GGA-PBEsol gives HfTaMo2 (space group Fm-3m) a lowest optical phonon at the zone centre (negative if imaginary) of 155.3 cm⁻¹, an electron-phonon coupling constant λ of 0.662 and an electrons' mean free path at 300 K of 5.353 nm.
vdW-DF2 predicts that MgHgSn$_{2}$As$_{3}$P (space group P1) has a lowest optical phonon at the zone centre (negative if imaginary) of 34.30 cm⁻¹.
r²SCAN gives Al$_{3}$P$_{2}$As (space group I$\bar{4}$m2) (at 2 GPa) (remark: doubtful: differences from other cells or methods may come from unequal k-meshes, smearings or other settings) a lowest optical phonon at the zone centre (negative if imaginary) of 112.6 cm⁻¹.
HSE gives Pb$_{2}$HgZnTe$_{4}$ (space group Pmm2) a lowest optical phonon at the zone centre (negative if imaginary) of 17.32 cm⁻¹.
r²SCAN gives ScNbO$_{4}$ (space group Cmc2$_{1}$) (+1.6% biaxial strain in the (001) plane) a lowest optical phonon at the zone centre (negative if imaginary) of 13.05 cm⁻¹.
GGA-PBEsol predicts that LiRu2Si (space group Fm-3m) (on the lattice of LiCo2Si) has a lowest optical phonon at the zone centre (negative if imaginary) of 273.5 cm⁻¹.
r2SCAN+D3(BJ) gives LuSb2O4Cl (space group P4/mmm) (+2.4% biaxial strain in the (100) plane) a lowest optical phonon at the zone centre (negative if imaginary) of 63.40 cm⁻¹, a mean electronic relative permittivity of 5.442 and a long-wavelength refractive index (mean over directions) of 2.333.
r²SCAN predicts that Ti$_{2}$Mo$_{2}$C$_{3}$ (space group C2/m) has a lowest optical phonon at the zone centre (negative if imaginary) of 185.4 cm⁻¹.
LDA gives PbSnS2 (space group Amm2) a lowest optical phonon at the zone centre (negative if imaginary) of -76.85 cm⁻¹.
r²SCAN gives ordered Si$_{0.5}$Ge$_{0.5}$O$_{2}$ (space group P1) (-0.5% biaxial strain in the (100) plane) a lowest optical phonon at the zone centre (negative if imaginary) of 65.83 cm⁻¹, a mean electronic relative permittivity of 2.653 and a long-wavelength refractive index (mean over directions) of 1.629.
GGA-PBEsol gives Ag$_{2}$HgPbTe$_{4}$ (space group I$\bar{4}$2m) a lowest optical phonon at the zone centre (negative if imaginary) of 25.78 cm⁻¹.
HSE predicts that Zr2BC (space group Amm2) has a lowest optical phonon at the zone centre (negative if imaginary) of 206.7 cm⁻¹.
r²SCAN predicts that Pb$_{3}$Sn$_{2}$Se$_{2}$Te$_{3}$ (space group R3m) has a lowest optical phonon at the zone centre (negative if imaginary) of -31.00 cm⁻¹.
SevenNet-l3i5 (machine-learned potential) predicts that Mg$_{2}$Hg$_{2}$Se$_{3}$Te (space group P3m1) has a lowest optical phonon at the zone centre (negative if imaginary) of 21.31 cm⁻¹.
HISS gives L10 NiPd (space group P4/mmm) (remark: doubtful: it relaxed to a cell whose proportions differ from the given one's by over 8%) a lowest optical phonon at the zone centre (negative if imaginary) of 174.4 cm⁻¹.
SevenNet-l3i5+D3(BJ) (machine-learned potential) predicts that ZrCl4 (space group I-42m) has a lowest optical phonon at the zone centre (negative if imaginary) of 59.83 cm⁻¹.
GGA-PBEsol gives W$_{2}$Nb (space group Cmmm) a lowest optical phonon at the zone centre (negative if imaginary) of 121.5 cm⁻¹.
r²SCAN predicts that AuCd-type MoIr (+2% biaxial strain in the (001) plane, other dimensions held) (remark: doubtful: differences from other cells or methods may come from unequal k-meshes, smearings or other settings) has a lowest optical phonon at the zone centre (negative if imaginary) of 29.09 cm⁻¹.
HSE gives BaAgSn3 (space group I4mm) (on the lattice of BaCuSn3) a lowest optical phonon at the zone centre (negative if imaginary) of 56.85 cm⁻¹.
PET-OMAD-S (machine-learned potential) gives MoAuAl (space group I4mm) a lowest optical phonon at the zone centre (negative if imaginary) of 90.83 cm⁻¹.
r²SCAN gives MoW2Ru9 (space group P-3m1) a lowest optical phonon at the zone centre (negative if imaginary) of 95.66 cm⁻¹.
HSE predicts that YNbN2 (space group P63/mmc) has a lowest optical phonon at the zone centre (negative if imaginary) of 119.1 cm⁻¹.
GGA-PBEsol predicts that CsGaTe$_{2}$ (space group C2/c) has a lowest optical phonon at the zone centre (negative if imaginary) of 17.68 cm⁻¹, a mean electronic relative permittivity of 6.002 and a long-wavelength refractive index (mean over directions) of 2.450.
GGA-PBEsol predicts that AgAl3Bi2Te2 (space group P-4m2) has a lowest optical phonon at the zone centre (negative if imaginary) of 31.93 cm⁻¹, a mean lattice thermal conductivity at 300 K of 3.847 W/(m K), a lattice thermal conductivity across the c axis at 300 K of 4.583 W/(m K) and a mean lattice thermal conductivity at 300 K with a single isotope of each element of 3.869 W/(m K).
GGA-PBEsol gives Ru$_{2}$CuAl$_{3}$ (space group Cmmm) a lowest optical phonon at the zone centre (negative if imaginary) of 132.1 cm⁻¹.
GGA-PBEsol gives Pb$_{2}$Zn$_{2}$S$_{3}$Te (space group Pm) a lowest optical phonon at the zone centre (negative if imaginary) of 39.80 cm⁻¹.
GGA-PBEsol gives Sn$_{2}$CGe (space group P6$_{3}$mc) (-2.4% biaxial strain in the (10-10) plane) a lowest optical phonon at the zone centre (negative if imaginary) of 31.05 cm⁻¹.
MACE-MPA-0 (machine-learned potential) predicts that HfNb3N4 (space group Pmm2) has a lowest optical phonon at the zone centre (negative if imaginary) of 121.3 cm⁻¹.
BLYP predicts that Heusler MnCo$_{2}$Si has a lowest optical phonon at the zone centre (negative if imaginary) of 229.8 cm⁻¹.
GGA-PBEsol predicts that CuGaCl$_{4}$ (space group I$\bar{4}$) (+2% biaxial strain in the (001) plane, other dimensions held) has a lowest optical phonon at the zone centre (negative if imaginary) of 48.98 cm⁻¹, a mean electronic relative permittivity of 3.302, a long-wavelength refractive index (mean over directions) of 1.817 and a birefringence (extraordinary less ordinary index) of 0.081.
PET-OMAD-S (machine-learned potential) predicts that Cd$_{3}$ZnSTe$_{3}$ (space group R3m) has a lowest optical phonon at the zone centre (negative if imaginary) of 25.37 cm⁻¹, a mean lattice thermal conductivity at 300 K of 4.135 W/(m K), a lattice thermal conductivity across the c axis at 300 K of 4.499 W/(m K) and a mean lattice thermal conductivity at 300 K with a single isotope of each element of 4.206 W/(m K).
HSE predicts that TiRhCuGa (space group F$\bar{4}$3m) (-1.2% biaxial strain in the (111) plane) has a lowest optical phonon at the zone centre (negative if imaginary) of 101.9 cm⁻¹.